Calculated properties

Si$_3$H$_8$(ads) → SiH$_3$SiH$_2$SiH$_2$(ads) + H(ads) on Si-terminated NiSi$_2$(111), CO-precovered at 7.8 nm⁻² (supercell area of 1.15 nm²) was studied in r²SCAN+rVV10//rev-vdW-DF2 (remark: the same calculation in rev-vdW-DF2 missed its lab check on clean surfaces' barriers; the surface itself rearranges; the layer rearranges into a lower form than its reference; an adsorbed state may be short-lived; the layer has a lower arrangement that the search missed; counts from the reactant's rearranged layer; the top may be too high, as its layer is in a higher form than the reactant's; the layer is metastable), where its activation barrier relative to the adsorbed reactant equals 0.73 eV.
a single Fe adatom on a free monolayer of MoS2, with one top S in 16 missing (adsorption only, no surface reaction) was studied in r²SCAN+rVV10 (remark: this method missed its lab check), where its E$_b$ = E$_{slab}$ + E$_{atom}$ − E$_{slab}$+atom equals 3.76 eV.
Within BEEF-vdW on rev-vdW-DF2 geometries, an ordered monolayer of the carboxylic acid C11H5F17O2 (R-COOH → RCOO* + ½ H2, R = 1H,1H,2H,2H-perfluorodecyl) on (0001) face of bare cobalt (coverage 3.81 molecules nm⁻², 2 per surface cell) (remark: not checked against measurements) is found to have a per-molecule reaction energy ΔE$_r$ (from the uncoated surface and gaseous reactant, ΔE$_r$ < 0 favorable) of -1.53 eV and a work function Φ of the uncoated substrate of 5.14 eV.
Helium at an interstitial site (He$_\text{i}$) in TaC (#225) (helium pressure of 1 bar, provided no compound is formed) was studied in r²SCAN+rVV10 on rescaled r²SCAN geometries (remark: not checked against measurements), where its log₁₀ solubility of He (He/host atomic ratio) at 100 °C equals -87.5, its log₁₀ solubility of He (He/host atomic ratio) at 400 °C equals -51.4 and its log₁₀ solubility of He (He/host atomic ratio) at 800 °C equals -34.7.
A surface O atom (bonded to 2 H and 2 La; donating an H bond to F, donating an H bond to O; 0.2 Å above the adsorbate-free surface's top heavy atom) beside the adsorbed product of the step O-H* + WF6 → O-WF5* + HF on hydroxylated hexagonal La2O3(0001), with 10.0 OH per nm² (coverage 0.83 per nm²) was studied in r²SCAN ΔSCF on r²SCAN+rVV10 geometries (remark: its lab check passed, but had no case like this; one of several forms of this termination; the surface is metastable, as it has a lower form; the product may have lower forms; a little less sure, as it converged slowly), where its E$_B$(O 1s) (adsorbate-free surface E$_{vac}$ = 0, calibrated to one experimental line) equals 536.14 eV.
Within RPBE//r²SCAN+rVV10, the reaction O-W(NtBu)2(NMe2)* + H2O → O-W(NtBu)(NHtBu)(NMe2)(OH)* (addition across a double bond; following O-H* + W(NtBu)2(NMe2)2 → O-W(NtBu)2(NMe2)* + HNMe2; the grafted W is bonded to one O of the surface) on α-cristobalite SiO$_2$(101) at a hydroxyl coverage of 4.9 nm⁻² (one OH per silanol Si) (cell area 1.63 nm²) (remark: not checked against measurements) is found to have an E$_a$ (from the adsorbed state) of 0.81 eV, an energy of the transition state with respect to the infinitely separated reactants of 0.50 eV and a reverse barrier of 0.68 eV.
Bismuth substituting for boron (Bi$_\text{B}$) in zinc-blende BP (#216) was studied in G₀W₀@r²SCAN + r²SCAN relaxation energies (remark: spin-orbit coupling matters here, and is left out; not converged with the cell's size; not checked against measurements), where its ε(+/0) − E$_v$ equals 1.41 eV.
The etch step F2(g) → F (on a further Ge) + F (on the site's own Ge), with none of the surface's bonds parted, though Si-Ge is stretched to 2.9 Å (the first reaction of F2 near the Ge-Si dimer bond of (*Ge)2(*SiF)GeF) on Si$_{0.5}$Ge$_{0.5}$(100)(2×1) with one F per dimer atom (1.22 nm² supercell) was studied in r²SCAN+rVV10 (remark: not checked against measurements; one random arrangement of the alloy), where its adsorption energy E$_{ads}$ prior to reaction, with negative values for exothermic adsorption equals -0.22 eV.
Within r²SCAN+rVV10, the reaction Ge-Ge + H2S → Ge-SH + H-Ge of one molecule with one Ge-Ge bond in GeSe in the amorphous state (at one 2.6 Å bond picked as typical, with the attacked Ge bonded to 3 Se and 1 Ge, and the leaving Ge to 2 Se and 1 Ge at angles of 94° and 103° to the bond, with the molecule beside it, before it reacts) (remark: a learned potential made the glass; other bonds change too) is found to have a Bader charge on Ge at the site of attack of 0.65 e, a Bader charge on the leaving Ge atom of 0.56 e, a Bader charge q of the S from the incoming molecule of -0.22 e and a Bader charge of the transferred hydrogen of 0.12 e.
Within HSE, cobalt at an interstitial site (Co$_\text{i}$) in t-HfO$_2$ (remark: this charge state isn't settled) is found to have a nearest-neighbor Co-O distance (charge state +7) of 1.71 Å, a nearest-neighbor Co-O distance (charge state +6) of 1.76 Å, a nearest-neighbor Co-O distance (charge state +5) of 1.83 Å, a nearest-neighbor Co-O distance (charge state +2) of 1.99 Å, a nearest-neighbor Co-O distance (charge state +1) of 2.06 Å and a nearest-neighbor Co-O distance (charge state -2) of 1.96 Å.
gaseous SnFI3 (name: fluorotriiodotin) was studied in G0W0@ωB97X-D3(BJ)//ωB97X-D3(BJ) (remark: not checked against measurements), where its vertical ionization energy from occupied level 2 (counted from the HOMO, degenerate levels as one) equals 10.6 eV, its vertical ionization energy from occupied level 3 (counted from the HOMO, degenerate levels as one) equals 10.9 eV, its vertical ionization energy from occupied level 4 (counted from the HOMO, degenerate levels as one) equals 12.1 eV, its vertical ionization energy from occupied level 5 (counted from the HOMO, degenerate levels as one) equals 14.2 eV, its vertical ionization energy from occupied level 6 (counted from the HOMO, degenerate levels as one) equals 14.5 eV and its vertical ionization energy from occupied level 7 (counted from the HOMO, degenerate levels as one) equals 16.9 eV.
Within rev-vdW-DF2, the reaction SiI3* → SiI2* + I* on Ni/Si-terminated NiSi(010) (axes b < a < c) (remark: this method missed its lab check; an adsorbate has partly split) is found to have an activation barrier relative to the adsorbed reactant of 0.16 eV.
A Zn atom (bonded to 4 O; 3.52 Å from the defect) at an O vacancy holding one H (charge -1; as H on metal; the missing O was bonded to 1 In, 1 Ga and 2 Zn; nearest metals In at 2.0 Å, Zn at 2.0 Å, Zn at 2.1 Å, Ga at 2.2 Å and Zn at 3.4 Å) in non-crystalline In–Ga–Zn oxide with [In]:[Ga]:[Zn] = 1:1:2 was studied in r²SCAN (remark: not checked against measurements; a learned potential made the glass; metals trap two of the electrons, and in HSE06 such forms are almost never as stable as charge +1; without the cell's charged background, about 0.2 eV higher per unit of positive charge; with the core hole its sign may differ), where its initial-state Zn 1s core-level binding energy shift relative to the Zn average in the defect-free film equals -0.38 eV and its initial-state Zn 1s core-level shift (CLS) from the same atom's binding energy in the pristine structure equals -0.06 eV.
A Zn atom (bonded to 4 O at 1.90 to 2.06 Å) (the higher in coupling of 2 such) in amorphous In-Ga-Zn oxide (In:Ga:Zn = 2:1:3) (defect-free, quenched sample 5) was studied in LAK on r²SCAN geometries (remark: such values missed their lab check; a learned potential made the glass), where its ⁶⁷Zn quadrupole coupling C_Q (eQV_zz/h) equals 31.1 MHz.
the reaction AlHI2* → AlHI* + I* on Al/Cu-terminated η2-CuAl(001) (axes b < c < a) was studied in rev-vdW-DF2, where its length of the breaking Al-I bond in the transition state equals 3.36 Å, its imaginary frequency of the transition state (magnitude, rigid slab) equals 40 cm-1, its net atomic Bader charges summed over the adsorbate in the transition state equals -1.42 e and its zero-point energy correction to the forward activation energy equals -0.01 eV.
K replacing Zn in zinc(II) oxide (charge state -1, free-carrier scattering neglected, defect concentration 1 × 10²⁰ cm⁻³, directionally averaged) was studied in PBEsol (partly with r²SCAN force constants) + T-matrix and Boltzmann transport (remark: the same calculation in r2SCAN missed its lab check on dopants that give free carriers; the defect's scattering is probably a little low), where its phonon thermal conductivity at 300 K with mean free paths limited to 20 nm by boundary scattering equals 8.60 W m⁻¹ K⁻¹, its phonon thermal conductivity at 300 K with mean free paths limited to 100 nm by boundary scattering equals 14.9 W m⁻¹ K⁻¹ and its phonon thermal conductivity at 300 K with mean free paths limited to 1000 nm by boundary scattering equals 22.0 W m⁻¹ K⁻¹.